Computed values

O vacancy with 2 H atoms added near the interface between orthorhombic Hf<sub>0.5</sub>Zr<sub>0.5</sub>O<sub>2</sub>(100) and amorphous SiO<sub>2</sub>, located 5.9 Å inside the orthorhombic Hf<sub>0.5</sub>Zr<sub>0.5</sub>O<sub>2</sub> layer from interface 1; DFT-r2SCAN (remark: one site in one model; the passivant doesn't stay bonded at the defect; not checked against measurements); binding energy (positive if bound) relative to 2 separate atoms of interstitial H 6.2 Å into the orthorhombic Hf0.5Zr0.5O2 (Fermi level at the VBM of orthorhombic Hf0.5Zr0.5O2): -0.15 eV